compound	symmetry	case	theory	remark	static permittivity	experiment
zinc blende AlP	-	[110] axis strained uniaxially by -4.5%	PBEsol	-	10.4	unstrained AlP (zincblende, F-43m): static permittivity = 9.8
TiSiO4	Cmmm	under biaxial strain of -2.25% in the (010) plane	PBEsol	doubtful	40.4	Ti0.5Si0.5O2 (alloy): static permittivity = 23 (sol-gel film calcined at 600 C, 0.5 kHz to 13 MHz, approximate)
cubic antiperovskite Li3OCl	-	-	LDA	-	15.0	-
Zr5SiN8	F-43m	-	PBEsol	doubtful	158.5	-
α-cristobalite GeO2	-	+1% uniaxial deformation along [110], cell otherwise fixed	PBEsol	-	5.7	unstrained GeO2 (phase not stated): static permittivity = 7.44 (in the basal plane, 298 K, infrared)
Al3P2As	P3m1	at the lattice parameters of Ga3P2As	PBEsol	-	10.8	-
hexagonal H2CdO2	-	under biaxial strain of -2.4% in the (0001) plane	PBE+D3(BJ)	-	7.9	-
ordered Sc0.5In0.5N	P3m1	under biaxial strain of +0.75% in the (0001) plane	PBEsol	-	13.4	-
antiperovskite Na3OCl	-	under biaxial strain of -2% in the (001) plane	r2SCAN	-	12.9	-
ordered PbZr0.5Ti0.5O3	Amm2	-	PBE	-	132.5	PbZr0.5Ti0.5O3 (alloy): static permittivity = 1800
barium lead fluoride (Ba3PbF8)	Pm-3m	-	PBE	doubtful	16.7	-
niobium oxide (Nb2O5)	Pbam	[010] axis strained uniaxially by -0.5%	PBEsol	-	19.1	unstrained Nb2O5 (amorphous): static permittivity = 40
hexagonal La2O3	-	-	PBE	-	30.6	static permittivity = 30 (approximate value)
lanthanum silver oxide (LaAgO2)	R-3m	-	PBE	-	12.5	-
Al2SeS	P-6m2	on the lattice of Ga2SeS	PBE+D3(BJ)	-	8.6	-
hafnium tin oxide (HfSnO4)	Cmmm	-	LDA	-	17.2	-